DFT results

formula  space group  theory  ħω_p [eV]  square root of the mean-square Fermi velocity [×10⁵ m/s]  ρλ [×10⁻¹⁶ Ω m²]  minimum plasma energy ħω_p [eV]  highest plasma frequency ωp in any direction [eV]  resistivity scaling figure of merit ρλ for the best axis [×10⁻¹⁶ Ω m²]
SrCa3Zn  Cm  r²SCAN  2.07  3.05  39.9  1.59  2.41  31.2
FePSe  Pmn21  r²SCAN  1.31  3.24  97.0  1.06  1.45  86.7
Ca2Ni3P4  P-4m2  r²SCAN  3.95  4.53  14.7  3.57  4.13  13.1
ZrRuAl2  P4/mmm  r²SCAN  5.13  4.77  9.71  4.62  5.36  8.94
Ag3In2Mg3  Pmmn  r²SCAN  5.08  9.48  18.8  4.74  5.57  16.3
Mo5NiTa6  Immm  r²SCAN  4.09  4.40  14.6  3.96  4.31  13.9
Mg6PdRh5  Cmmm  r²SCAN  6.00  6.88  9.76  5.85  6.22  9.17
Ag2In7La3  R-3m  r²SCAN  3.25  5.03  25.8  2.92  3.40  23.4
DyAuGe  P63mc  r²SCAN  1.18  2.99  150  0.80  1.34  122
NiRu2Sc3  Cmmm  r²SCAN  5.17  6.10  11.9  4.75  5.45  10.8
Ga6MgZn2  C2/c  r²SCAN  5.39  8.59  15.7  4.05  6.92  10.5
Al2InSe6Sn  C2/c  r2SCAN+rVV10  1.26  2.69  87.6  0.75  1.83  43.4